First-principles data

At the HSEsol level, the (110) surface of chalcopyrite silver indium selenide (I-42d) (film 6.6 angstroms in thickness) shows a VBM depth below vacuum of 6.30 eV.
At the GGA-PBEsol level, the (010) surface of orthorhombic silver indium sulfide (film 16.3 angstroms in thickness) shows a VBM depth below vacuum of 5.72 eV.